DFT results

Compound & Method & Remark & Reaction threshold energy from thermochemistry at 0 K [eV] \\
\hline
gas-phase dissociative ionization e⁻ + Nb(NtBu)F → Nb(NtBu)⁺ + F + 2 e⁻ & ωB97M-V//ωB97X-D3(BJ) & not checked against measurements & 12.31 \\